Simulation summary

| compound | symmetry | method | result |
|---|---|---|---|
| BaBi2O4 | No. 166 | rMGGAC | hole mass (harmonic mean over directions) 1.253 m_e |
| InAl2B2As5 | No. 44 | HSE06 hybrid DFT | calculated band gap 0.75 eV |
| ordered Ga0.2Al0.8N | No. 160 | DFT (PBEsol) | transverse speed of sound in a polycrystal 5.489 km/s; elastic Debye temperature 825.0 K |
| ScPb2TaO6 | No. 38 | PET-MAD-S 1.6+D3(BJ) (machine-learned potential) | bulk modulus 120 GPa |